## ScSeF [C2/m], on the lattice of InSeF
r2SCAN+D3(BJ) results
mean distance to the nearest neighbour: 2.240 Å

## tetragonal Bi1 Mg2 Rb2 Sb1 [P4mm, #99]
optPBE-vdW results
electron effective mass: 0.09 m_e